DFT results

Crystal; Symmetry; Theory; Result
Hf3PdPt12; P4/mmm, tetragonal; r2SCAN; "Bader partial charge averaged over Hf sites 2.00 e; Bader partial charge averaged over Pd sites 0.12 e; Bader partial charge averaged over Pt sites -0.51 e"
LiNp3Rb3Se8; R-3m, rhombohedral; r2SCAN+rVV10; "Bader partial charge averaged over Rb sites 0.81 e; Bader partial charge averaged over Li sites 0.91 e; Bader partial charge averaged over Np sites 1.91 e; Bader partial charge averaged over Se sites -1.13 e"
RbLu(SeO4)2; P-3; r2SCAN; "Bader partial charge averaged over Rb sites 0.91 e; Bader partial charge averaged over Lu sites 2.33 e; Bader partial charge averaged over Se sites 3.03 e; Bader partial charge averaged over O sites -1.16 e"
B2Co3Hf; P6/mmm, hexagonal; r2SCAN; "Bader partial charge averaged over Hf sites 1.81 e; Bader partial charge averaged over Co sites -0.30 e; Bader partial charge averaged over B sites -0.45 e"
Ag2S4ScY; P2/m, monoclinic; r2SCAN; "Bader partial charge averaged over Ag sites 0.52 e; Bader partial charge averaged over Y sites 2.02 e; Bader partial charge averaged over Sc sites 1.89 e; Bader partial charge averaged over S sites -1.23 e"
Ce(H2PO2)3·H2O; P-1, triclinic; r2SCAN+rVV10; "Bader partial charge averaged over Ce sites 2.33 e; Bader partial charge averaged over H sites -0.27 e; Bader partial charge averaged over P sites 3.44 e; Bader partial charge averaged over O sites -1.49 e"
C14H15N3O4S; P-1; r2SCAN+rVV10; "Bader partial charge averaged over C sites 0.27 e; Bader partial charge averaged over H sites 0.13 e; Bader partial charge averaged over O sites -0.85 e; Bader partial charge averaged over N sites -0.74 e; Bader partial charge averaged over S sites -0.03 e"
Ge2Sc7Te2; Imm2, orthorhombic; r2SCAN; "Bader partial charge averaged over Sc sites 1.22 e; Bader partial charge averaged over Ge sites -2.55 e; Bader partial charge averaged over Te sites -1.73 e"
MnP2Zr6; P-62m, hexagonal; r2SCAN; "Bader partial charge averaged over Zr sites 0.97 e; Bader partial charge averaged over Mn sites -1.84 e; Bader partial charge averaged over P sites -1.98 e"
P2S6Tl2; Immm, orthorhombic; r2SCAN; "Bader partial charge averaged over Tl sites 0.69 e; Bader partial charge averaged over P sites 1.74 e; Bader partial charge averaged over S sites -0.81 e"
AgBS2; R3c, rhombohedral; r2SCAN; "Bader partial charge averaged over Ag sites 0.46 e; Bader partial charge averaged over B sites 1.78 e; Bader partial charge averaged over S sites -1.12 e"
Au8NiZn2; C2/m, monoclinic; r2SCAN; "Bader partial charge averaged over Ni sites 0.37 e; Bader partial charge averaged over Au sites -0.22 e; Bader partial charge averaged over Zn sites 0.69 e"
CeInRh; P-62m, hexagonal; r2SCAN; "Bader partial charge averaged over Ce sites 1.38 e; Bader partial charge averaged over Rh sites -1.33 e; Bader partial charge averaged over In sites -0.05 e"
YRh5In4; P4/mmm; r2SCAN; "Bader partial charge averaged over Y sites 1.60 e; Bader partial charge averaged over Rh sites -0.84 e; Bader partial charge averaged over In sites 0.65 e"
NaCaGdF6; P3; r2SCAN; "Bader partial charge averaged over Na sites 0.91 e; Bader partial charge averaged over Ca sites 1.70 e; Bader partial charge averaged over Gd sites 2.34 e; Bader partial charge averaged over F sites -0.82 e"
La7Rh17P12; C2/m; r2SCAN; "Bader partial charge averaged over La sites 1.59 e; Bader partial charge averaged over Rh sites -0.32 e; Bader partial charge averaged over P sites -0.48 e"
AlHf3N2; P63/mmc, hexagonal; r2SCAN; "Bader partial charge averaged over Al sites -0.84 e; Bader partial charge averaged over Hf sites 1.59 e; Bader partial charge averaged over N sites -1.97 e"
BFe6Ta2; I4/mmm, tetragonal; r2SCAN; "Bader partial charge averaged over Ta sites 1.07 e; Bader partial charge averaged over Fe sites -0.24 e; Bader partial charge averaged over B sites -0.73 e"
In2PoSe2; I41md; r2SCAN+rVV10; "Bader partial charge averaged over In sites 0.95 e; Bader partial charge averaged over Po sites -0.37 e; Bader partial charge averaged over Se sites -0.76 e"
Cs3Rb2InI6; C2/m; r2SCAN+rVV10; "Bader partial charge averaged over Cs sites 0.81 e; Bader partial charge averaged over Rb sites 0.82 e; Bader partial charge averaged over In sites 0.65 e; Bader partial charge averaged over I sites -0.79 e"
Ag8As; I4/mmm; r2SCAN; "Bader partial charge averaged over Ag sites 0.04 e; Bader partial charge averaged over As sites -0.33 e"
C19H13ClN2; P-1, triclinic; r2SCAN+rVV10; "Bader partial charge averaged over C sites 0.11 e; Bader partial charge averaged over H sites 0.06 e; Bader partial charge averaged over N sites -1.29 e; Bader partial charge averaged over Cl sites -0.25 e"
Au2CuInO6; C2/c, monoclinic; r2SCAN+U+rVV10; "Bader partial charge averaged over Cu sites 1.27 e; Bader partial charge averaged over Au sites 1.22 e; Bader partial charge averaged over In sites 1.97 e; Bader partial charge averaged over O sites -0.95 e"
MgPdTe; Pnma, orthorhombic; r2SCAN; "Bader partial charge averaged over Mg sites 1.63 e; Bader partial charge averaged over Pd sites -0.81 e; Bader partial charge averaged over Te sites -0.82 e"
C12H34Cl2N4O2P2Pt; P-1; r2SCAN+rVV10; Bader partial charge averaged over Cl sites -0.78 e
BiBr4In; C2/c, monoclinic; r2SCAN+rVV10; "Bader partial charge averaged over Bi sites 1.49 e; Bader partial charge averaged over In sites 0.74 e; Bader partial charge averaged over Br sites -0.56 e"
FePt3Zn; C2/c, monoclinic; r2SCAN; "Bader partial charge averaged over Fe sites 0.93 e; Bader partial charge averaged over Pt sites -0.53 e; Bader partial charge averaged over Zn sites 0.66 e"
OPrSbZn; P4/nmm, tetragonal; r2SCAN; "Bader partial charge averaged over Pr sites 2.07 e; Bader partial charge averaged over Zn sites 0.36 e; Bader partial charge averaged over Sb sites -1.02 e; Bader partial charge averaged over O sites -1.41 e"
Tl2MoO2F4; Ama2; r2SCAN; "Bader partial charge averaged over Tl sites 0.90 e; Bader partial charge averaged over Mo sites 2.93 e; Bader partial charge averaged over O sites -0.90 e; Bader partial charge averaged over F sites -0.73 e"
Pt2Rh; Immm, orthorhombic; r2SCAN; "Bader partial charge averaged over Rh sites 0.27 e; Bader partial charge averaged over Pt sites -0.14 e"
NbZn5Zr6; Immm, orthorhombic; r2SCAN; "Bader partial charge averaged over Zr sites 1.06 e; Bader partial charge averaged over Nb sites -0.88 e; Bader partial charge averaged over Zn sites -1.10 e"
molybdenum(IV) oxide (MoO2); R3m, rhombohedral; r2SCAN+U+rVV10; "Bader partial charge averaged over Mo sites 1.99 e; Bader partial charge averaged over O sites -1.00 e"